DFT results

* amorphous ternary oxide containing indium and gallium in a mole ratio of 1 to 5, O atom (bonded to 3 Ga at 1.81 to 1.88 Å), pristine structure from quench run 8: HSE06 on r²SCAN geometries (remark: such values missed their lab check; a learned potential made the glass) ¹⁷O quadrupolar coupling constant C_Q 6.14 MHz